Calculations on tetragonal copper gallium disulfide [No. 123] with PBE+D3(BJ) yield a N(E) within ~0.2 eV of E_F of 0.372 states/eV per atom and a Fermi-surface average of v_F of 7.048 10⁵ m/s. Calculations on monoclinic SnSi4C2Ge3 [No. 8] (-2% [001] uniaxial strain) with PBEsol yield a N(E) within ~0.2 eV of E_F of 0.067 states/eV per atom, an elastic strain energy of 4.882 meV atom⁻¹ and a uniaxial tensile stress (negative in compression) of -4.504 GPa. With LDA, we obtain for rhombohedral Hf2Zr2N3 [No. 160] a N(E) within ~0.2 eV of E_F of 0.636 states/eV per atom. With TPSS, we obtain for orthorhombic CoNiO4 [No. 38] a N(E) within ~0.2 eV of E_F of 0.589 states/eV per atom. Calculations on hexagonal ScCdGe [No. 186] with rSCAN yield a N(E) within ~0.2 eV of E_F of 0.392 states/eV per atom. With PBEsol, we obtain for tetragonal vanadyl molybdate [No. 107] a N(E) within ~0.2 eV of E_F of 0.289 states/eV per atom. Calculations on ilmenite TiFeO3 (strained +2.25% in shear between [1-100] and [0001]) with PBE yield a N(E) within ~0.2 eV of E_F of 0.379 states/eV per atom, a spin polarization near E_F of -100 % and a max. atomic spin moment m_s of 3.611 μB. As measured, unstrained TiFeO3 (R-3) has an ordered moment of 4 μB (for Fe, approximate, neutron diffraction). Calculations on trigonal Co2PdSi6 [No. 164] with PBE yield a N(E) within ~0.2 eV of E_F of 0.257 states/eV per atom. Calculations on hexagonal Ni2Cu3Co3 [No. 187] with PBE yield a N(E) within ~0.2 eV of E_F of 1.642 states/eV per atom, a spin polarization near E_F of -79.62 % and a max. atomic spin moment m_s of 1.768 μB. Calculations on tetragonal ZrSiC2 [No. 123] with r²SCAN yield a N(E) within ~0.2 eV of E_F of 0.187 states/eV per atom and a Fermi-surface average of v_F of 7.247 10⁵ m/s. Calculations on Rb4Cd2CS2 [P4/mmm] with r²SCAN yield a N(E) within ~0.2 eV of E_F of 0.583 states/eV per atom. Calculations on LiO [P42/mmc] (on the lattice of AgO) with LDA yield a N(E) within ~0.2 eV of E_F of 1.213 states/eV per atom and a Fermi-surface average of v_F of 2.413 10⁵ m/s. With PBEsol, we obtain for alpha-nickel monosulfide a N(E) within ~0.2 eV of E_F of 0.645 states/eV per atom and a Fermi-surface average of v_F of 3.575 10⁵ m/s. Calculations on monoclinic Pt3NiSi4 [No. 6] ((010) biaxial strain, ε = -2%) with LAK yield a N(E) within ~0.2 eV of E_F of 0.242 states/eV per atom. Calculations on orthorhombic CuZnPI [No. 25] (P = 1 GPa) with PBEsol yield a N(E) within ~0.2 eV of E_F of 0.361 states/eV per atom and a Fermi-surface average of v_F of 4.742 10⁵ m/s. Calculations on 4H-elemental silver [No. 194] with r²SCAN yield a N(E) within ~0.2 eV of E_F of 0.259 states/eV per atom and a Fermi-surface average of v_F of 14.36 10⁵ m/s.